DFT results

Task: estimate the an NMR calculation (GIPAW in r²SCAN-L) result for ZnMgO$_2$ in Pmc2$_1$ (element: O).
Answer: maximum ¹⁷O magnetic shielding span (σ$_{33}$ − σ$_{11}$) 27 ppm